| formula | space group | system | method | remark | result |
|---|---|---|---|---|---|
| diamond cubic silicon | #227 | Cr_{Si}, charge -1, spin 3/2, about C3v symmetry, nucleus: Si with 4 Si at 2.33 to 2.36 Å, 4.01 Å from the atom with the most spin, mean of 3 alike | hybrid DFT (HSE06) | - | net spin within the atom's Voronoi cell 0.017 electrons; local s-channel spin population (PAW-sphere projection) 0.004 electrons; l = 1 component of the spin population in the atom's PAW sphere 0.008 electrons; d contribution to the site's PAW-sphere spin magnetisation -0.001 electrons |
| 4H-silicon carbide | - | (N_{C}–v_{Si}) defect complex, 4H polytype, charge -1, spin 1, on the hexagonal site of C and the quasi-cubic site of Si, about Cs symmetry, nucleus: Si with 4 C at 1.82 to 1.90 Å, 1.82 Å from the atom with the most spin, mean of 2 alike, the lower in isotropic coupling's size of 2 such | r²SCAN on HSE06 geometries | - | net spin within the atom's Voronoi cell 0.000 electrons |
| monoclinic HfO2 | P21/c | Fe on Hf's site, charge +1, spin 5/2, about C1 symmetry, nucleus: Fe with 6 O at 1.80 to 2.21 Å, part of the defect and with the most spin | PBEsol on HSE06 geometries | not a gapped ground state in this method | net spin within the atom's Voronoi cell 3.252 electrons |